r2SCAN+SOC predicts that NiRu in P4/mmm has a DOS within ~0.2 eV of E_F of 1.176 states/eV per atom.

WC gives Hf2Zr2CN3 in P-3m1 a DOS within ~0.2 eV of E_F of 0.264 states/eV per atom.

TM predicts that HfW2VC4 in I4/mmm has a DOS within ~0.2 eV of E_F of 0.486 states/eV per atom.

TASK gives HfTiNi2W2 in #44 a DOS within ~0.2 eV of E_F of 1.084 states/eV per atom.